Simulation summary

formula	method	remark	result
Cu_S defect in a free-standing 2H-MoS2 monolayer	r²SCAN+rVV10	-	most stable charge state for E_F at midgap 0.00 e
vacancy of Se beside a vacancy of Se in free-standing monolayer PdSe2 (pentagonal)	r²SCAN+rVV10	-	most stable charge state for E_F at midgap 0.00 e
free-standing BiOCl monolayer with O at the Bi site	HSE	a further charge may be stable	most stable charge state for E_F at midgap -1 e; most positive thermodynamically stable charge 2 e; minimum stable charge state -2 e
CO on Te's site in free-standing monolayer 2H-MoTe2	rev-vdW-DF2	-	most stable charge state for E_F at midgap 0.00 e
h-BN (monolayer, free-standing), defect: Ag_B	r²SCAN+rVV10	-	most stable charge state for E_F at midgap 0.00 e
As on Sn's site in free-standing monolayer 1T-SnS2	dielectric-dependent range-separated hybrid r²SCAN	-	most stable charge state for E_F at midgap 0.00 e; most positive thermodynamically stable charge 1 e; minimum stable charge state -1 e
in-layer tungsten interstitial in freestanding single-layer 2H-WS2 biaxially stretched by 4%	HSE	a charge is only barely stable	most stable charge state for E_F at midgap 0.00 e; most positive thermodynamically stable charge 1 e; minimum stable charge state 0.00 e
a vacancy of Se in free-standing monolayer MoSSe (Janus 2H)	rev-vdW-DF2	-	most stable charge state for E_F at midgap 0.00 e
W_Se defect in freestanding single-layer 2H-WSe2 at −2% biaxial strain	r²SCAN+rVV10	-	most stable charge state for E_F at midgap 0.00 e
Bi atom adsorbed on the surface of a freestanding 1T-PtS2 monolayer	dielectric-dependent range-separated hybrid r²SCAN	-	most stable charge state for E_F at midgap 0.00 e; most positive thermodynamically stable charge 1 e; minimum stable charge state -1 e
O on S's site in free-standing monolayer GaS	rev-vdW-DF2	-	most stable charge state for E_F at midgap 0.00 e
Pd_Se defect in a free-standing 2H-MoSe2 monolayer	r²SCAN+rVV10	-	most stable charge state for E_F at midgap 0.00 e